Computed values

When a Ti atom (bonded to 4 F, and to 3 O of the surface) of intact adsorbed TiF4 on bare (0001) surface of α-Al2O3 (θ = 0.73 nm⁻²) is calculated with r2SCAN ΔSCF on r2SCAN+rVV10 geometries (remark: not checked against measurements; partly dissociated, with a bond stretched by over 18%; less sure, as electrons probably drifted into a level that the hole pulls down; less sure for a transition metal in a compound), the Ti 2p3/2 XPS peak shift in binding energy, referenced to Ti with 4 bonded F neighbours in TiF4 vapour is -2.91 eV and the Ti 2p3/2 core-level shift minus its initial-state part, relative to Ti bonded to 4 F in gas-phase TiF4 is -3.18 eV. When the product complex of the gas-phase ligand exchange Ni(dmap)2 + AlH3 → NiH(dmap) + AlH2(dmap) (singlet; dmap: 1-dimethylamino-2-propoxide) is calculated with ωB97X-D3(BJ) (remark: spin-contaminated), the entropy change from the isolated reactants at 298 K and 1 bar is -158.8 J/(mol K), the r(Ni–Al) for the extra bond linking the two reactants is 2.47 angstrom, the MBO of the extra Ni–Al bond between the two reactants is 0.31, the r(Ni–H) for the extra bond linking the two reactants is 1.51 angstrom, the MBO of the extra Ni–H bond between the two reactants is 0.60 and the r(O–Al) for the extra bond linking the two reactants is 1.84 angstrom.